Ag3Au2Zr2 (Cmmm) by DFT-r2SCAN -> abs(CQ) for Au 268 MHz, highest ν_NQR(Au) 135 MHz
Al2Cu2IrPdTi2 (P-4m2) by DFT-r2SCAN -> abs(CQ) for Ir 43.8 MHz, highest ν_NQR(Ir) 21.9 MHz
AuIr3La2Sb4 (P-4m2) by DFT-r2SCAN -> abs(CQ) for Au 130 MHz, highest ν_NQR(Au) 64.8 MHz
Cs2HgPb (Cmcm) by DFT-r2SCAN -> abs(CQ) for Hg 513 MHz, highest ν_NQR(Hg) 264 MHz
BaCa2CuSr (P4/mmm) by DFT-r2SCAN -> abs(CQ) for Sr 59.0 MHz, highest ν_NQR(Sr) 9.83 MHz, principal EFG component Vzz at the Ca site -3.74 ×10²¹ V/m², EFG asymmetry (Ca) 0.01, abs(CQ) for Ca 3.68 MHz, highest ν_NQR(Ca) 0.790 MHz
C10H10AuN2O2S8 (P21/c) by r²SCAN+rVV10 -> abs(CQ) for Au 194 MHz, highest ν_NQR(Au) 103 MHz
C15H14AuCl2NS2 (C2/c) by r²SCAN+rVV10 -> abs(CQ) for Au 119 MHz, highest ν_NQR(Au) 60.3 MHz
Ni2IrB (Cmcm) by DFT-r2SCAN -> abs(CQ) for Ir 153 MHz, highest ν_NQR(Ir) 76.9 MHz
At2HgO2Sr2 (C2/m) by r²SCAN+rVV10 -> abs(CQ) for Hg 582 MHz, highest ν_NQR(Hg) 292 MHz
Hg2Th (P63/mmc) by DFT-r2SCAN -> abs(CQ) for Hg 100 MHz, highest ν_NQR(Hg) 50.2 MHz
Ga3IrSc (Pm-3m) by DFT-r2SCAN -> abs(CQ) for Ir 119 MHz, highest ν_NQR(Ir) 59.6 MHz
Au2Pd5Ta (I4/mmm) by DFT-r2SCAN -> abs(CQ) for Au 23.2 MHz, highest ν_NQR(Au) 11.6 MHz